Computed values

Q: What does HSE06-D3//r2SCAN+rVV10 give for BCl3 adsorbed on Si(111), with one F on each top Si atom (coverage 0.87 per nm², reacted: split into BFCl2 (with F from the surface, unbound) and Cl (on Si), 1 B-Cl bond opened) (remark: not checked against measurements; an idealized termination; other products may be lower)?
A: The reactive adsorption energy relative to the gas-phase molecule (negative = exothermic) is -0.80 eV.

Q: What does vdW-DF2 give for Et3Ga on the bare (110) face of Ta (coverage 0.81 per nm², reacted: split into GaC2H5 (on Ta), C2H5 (on Ta), C2H4 (on Ta) and H (on Ta), 2 Ga-C and 1 C-H bonds opened) (remark: the same calculation in r2SCAN+rVV10 missed its lab check; other products may be lower)?
A: The reactive adsorption energy relative to the gas-phase molecule (negative = exothermic) is -2.78 eV.

Task: estimate the r2SCAN+rVV10 result for pyridine adsorbed on Ge(100)-(2×1), with one SH and one H on each dimer, and every SH on the same side of the row (coverage 0.78 per nm², reacted: C5H6N (with H from the surface, unbound)) (remark: not checked against measurements; other products may be lower).
Answer: reactive adsorption energy relative to the gas-phase molecule (negative = exothermic) -0.74 eV

Task: estimate the HSE06-D3//r2SCAN+rVV10 result for CF3COOH/m-ZrO2(-111) (clean surface) (coverage 0.75 per nm², reacted: split into C2O2F3 (on Zr) and H (on O), 1 O-H bond opened) (remark: not checked against measurements; other products may be lower).
Answer: reactive adsorption energy relative to the gas-phase molecule (negative = exothermic) -2.84 eV

Task: estimate the r2SCAN+rVV10 result for SiMe3(NHSiMe3) adsorbed on bare GaN(10-10) (coverage 0.55 per nm², reacted: split into Si2C5H16N (on Ga and N) and CH3 (on Ga), 1 Si-C bond opened) (remark: not checked against measurements; other products may be lower).
Answer: reactive adsorption energy relative to the gas-phase molecule (negative = exothermic) -3.53 eV

Q: What does ωB97M-V//r2SCAN+rVV10 give for benzotriazole adsorbed on bare monoclinic HfO2(-111) (coverage 0.76 per nm², reacted: split into C6H4N3 (on Hf) and H (on O), 1 N-H bond opened) (remark: other products may be lower)?
A: The reactive adsorption energy relative to the gas-phase molecule (negative = exothermic) is -2.70 eV.

Q: What does r2SCAN+rVV10 give for H2O2 adsorbed on bare bixbyite In2O3(111) (coverage 0.56 per nm², reacted: split into O2H (on In) and H (on O), 1 O-H bond opened) (remark: other products may be lower)?
A: The reactive adsorption energy relative to the gas-phase molecule (negative = exothermic) is -2.24 eV.

Q: What does rev-vdW-DF2 give for octafluorocyclobutane adsorbed on bare TiN(111), ending in Ti (coverage 1.08 per nm², reacted: split into 6 × F (on Ti) and C4F2 (on Ti), 6 C-F and 1 C-C bonds opened) (remark: the same calculation in r2SCAN+rVV10 missed its lab check; other products may be lower)?
A: The reactive adsorption energy relative to the gas-phase molecule (negative = exothermic) is -22.03 eV.